- gas-phase reaction Ge(OiPr)2 → Ge(OiPr) + OiPr: PBE0-D3(BJ) interatomic distance from germanium to the oxygen atom of the leaving ligand in the reactant 1.793 Å, Wiberg-Mayer bond order to the leaving group (total) 0.90, relaxed force constant of the dissociating bond 332 N/m, Σq_Bader over the atoms of the leaving ligand, reactant state -0.64 e, electronic dissociation energy to unrelaxed fragments 392 kJ mol⁻¹
- the gas-phase reaction GeMe3(OSiH3) → GeMe3 + OSiH3: PBE0-D3(BJ) interatomic distance from germanium to the oxygen atom of the leaving ligand in the reactant 1.794 Å, Wiberg-Mayer bond order to the leaving group (total) 0.73, relaxed force constant of the dissociating bond 333 N/m, Σq_Bader over the atoms of the leaving ligand, reactant state -0.70 e, electronic dissociation energy to unrelaxed fragments 470 kJ mol⁻¹